Computed values

Formula	Symmetry	Method	Width of hyperbolic range [eV]	Mean interband ε2 from 800 to 2500 nm
Au2 Ba1 Zn2	P4/nmm	r2SCAN	0.00	35